transition-state theory on rev-vdW-DF2//r2SCAN+rVV10 gives the reaction [C6H6N]* + LaCp3 → C5H5* + [C6H6N]La(C5H5)2 (LaCp3 = tris(cyclopentadienyl)lanthanum) at a full inhibitor layer of aniline (bound by aniline + OH* → C6H6N* + H2O; 4.2 per nm²) on a-HfO2 (6.7 OH/nm²) (lateral cell area 1.19 nm², under 10 Pa of gas) (remark: not checked against measurements; one patch of a glass that a learned potential made; with estimated vibrations) an Arrhenius activation energy for desorption of the gaseous product at 250 °C of 1.33 eV and a base-10 logarithm of the product desorption rate constant in s⁻¹ at 250 °C of 6.8. transition-state theory on HSE06-D3(BJ)//r2SCAN+rVV10 predicts that the reaction Ru(tmm)(CO)3 → Ru(tmm)(CO)2* + CO (Ru(tmm)(CO)3 = tricarbonyl(trimethylenemethane)ruthenium) on Si(100)-2×1 fully covered by H–Si–Si–NH2 dimers with the same orientation along the row (lateral cell area 1.18 nm², under 10 Pa of gas) (remark: not checked against measurements) has an Arrhenius activation energy for desorption of the gaseous product at 250 °C of 0.12 eV and a base-10 logarithm of the product desorption rate constant in s⁻¹ at 250 °C of 12.6.